Si2TeS3 [Cm] by RPA@r2SCAN (remark: doubtful: the cell and its end members may not have kept one structure) -> ΔE_mix vs. Ibam SiS2 and Ibam SiTe2 28.04 meV per atom
perovskite LaYO3, (001) biaxial strain, ε = -2.4% by DD-r2SCANH -> calculated minimum vertical band gap 7.258 eV
AlN [Fm-3m], -1.2% biaxial strain in the (001) plane by r2SCAN+D3(BJ)-ATM -> lowest zone-center optical phonon frequency (negative if imaginary) 427.7 cm-1, ε_∞ (isotropic average) 4.693, orientationally averaged refractive index in the long-wavelength limit 2.166, birefringence Δn (n_e − n_o) 0.023; vs observed: unstrained AlN (P63mc): electronic permittivity 4.6; unstrained AlN (phase not stated): refractive index 2.2 (visible light)
Ni5Ge [P-1] by HSE (remark: doubtful) -> volume 11.4 Å3/atom
CoNiW2As4 [P-3m1] by r²SCAN -> N(E) within ~0.2 eV of E_F 0.351 states/eV per atom
BaGa4Si3 [P4/mmm] by GGA-PBEsol -> N(E) within ~0.2 eV of E_F 0.323 states/eV per atom
Au2Mg3 [R-3m], fixed Au2Ag3 cell by r²SCAN -> mean nearest-neighbour (NN) spacing 2.856 Å, average distance from the Mg site to its 12 nearest neighbors 2.927 Å
Ti3Si4C7 [R3m], (10-10) biaxial strain, ε = +1% by HSE -> calculated E_g 1.39 eV
Ta2SiGe3 [Cm] by BEEF-vdW -> volume 16.0 Å3/atom
In5GaAs3Bi3 [P3m1] by PET-MAD-S 1.6 (machine-learned potential) (remark: metallic, and in good metals electrons carry most of the heat; the lattice part leaves out scattering by electrons, so may be too high) -> lowest zone-center optical phonon frequency (negative if imaginary) 20.75 cm-1, average lattice thermal conductivity at room temperature 3.144 W/(m·K), 300 K lattice thermal conductivity (LTC) transverse to the c axis 3.373 W/(m·K), lattice thermal conductivity parallel to c (300 K) 2.686 W/(m·K), Tr(κ_L)/3 at room temperature with zero isotopic mass variance 3.147 W/(m·K)
NaLuO2 [I41/amd], fixed NaYO2 cell by HSE -> calculated minimum vertical band gap 5.361 eV
Ag2FeInO4 [C2/m] by r²SCAN -> G_H 33.21 GPa, Hill-averaged Young's modulus 92.14 GPa, highest phonon frequency at q = 0 for the cell used in the calculation 655.7 cm-1, largest atomic spin magnetic moment 4.044 Bohr magnetons, ν_VRH 0.387, polycrystalline P-wave velocity 5.115 km s⁻¹
CuAlI4 [I-4] by GGA-PBEsol -> G_H 7.08 GPa, Hill-averaged Young's modulus 16.86 GPa, second-order elastic constant C11 14.79 GPa, second-order elastic constant C12 1.64 GPa, second-order elastic constant C13 9.11 GPa
Pb2SiO4 [I4/mmm] by vdW-DF3-opt2 (remark: doubtful: the cell is unstable against strain in DFT) -> second-order elastic constant C11 185.1 GPa, second-order elastic constant C12 102.9 GPa, second-order elastic constant C13 62.90 GPa, second-order elastic constant C33 112.9 GPa, second-order elastic constant C44 -3.83 GPa
Mo2GeSi3 [Amm2] by PET-MAD-S 1.6 (machine-learned potential) -> lowest zone-center optical phonon frequency (negative if imaginary) 184.8 cm-1
Li3MoO3F3 [R3], (0001) biaxial strain, ε = +2% by r²SCAN -> volume 10.5 Å3/atom